According to rigid-ion Morse (force field), Mn$_3$O$_4$Zn (space group P$\bar{4}$3m) (remark: not the ground state) has a transverse speed of sound in a polycrystal of 2.200 km/s and an elastic Debye temperature of 312.7 K.

According to PBEsol, Al$_2$Er (space group P6/mmm) has a volume of 20.2 Å³/atom.